formula, space group, system, method, result
wurtzite Si0.5Ge0.5, P63mc, "+2.4% biaxial strain parallel to (0001), zero out-of-plane strain", DFT (PBEsol), energy difference ΔE with respect to the unstrained lattice 15.15 meV per atom; ⟨σ_∥⟩ (tension positive) 4.521 GPa
ordered PbSe0.5Te0.5, Pmm2, uniaxially strained by +2.4% along [010], DFT (LDA), energy difference ΔE with respect to the unstrained lattice 6.567 meV per atom; uniaxial stress (tension positive) 2.807 GPa
Ca3SeC3, Cmmm, +1% uniaxial strain along [010], DFT (PBEsol), energy difference ΔE with respect to the unstrained lattice 0.965 meV per atom; uniaxial stress (tension positive) 1.567 GPa
YScInN3, I4mm, -0.8% biaxial strain in the (001) plane, DFT (PBEsol), energy difference ΔE with respect to the unstrained lattice 1.695 meV per atom; ⟨σ_∥⟩ (tension positive) -2.538 GPa
Al1 Hg2 Li1 Se4, I-4, "+3% biaxial strain parallel to (110), zero out-of-plane strain", DFT (r2SCAN), energy difference ΔE with respect to the unstrained lattice 14.10 meV per atom; ⟨σ_∥⟩ (tension positive) 2.705 GPa
Zn5S4Te, P3m1, -1% uniaxial strain along [1-100], DFT (r2SCAN), energy difference ΔE with respect to the unstrained lattice 0.596 meV per atom; uniaxial stress (tension positive) -0.895 GPa
Mg1 O3 Zn2, I-4m2, biaxially strained by -2% in the (001) plane, PET-OMat-S (machine-learned potential), energy difference ΔE with respect to the unstrained lattice 3.613 meV per atom; ⟨σ_∥⟩ (tension positive) -2.393 GPa
HP-bismuth oxide, P31c, biaxially strained by +1.6% in the (0001) plane, DFT (PBEsol), energy difference ΔE with respect to the unstrained lattice 2.887 meV per atom; ⟨σ_∥⟩ (tension positive) 1.769 GPa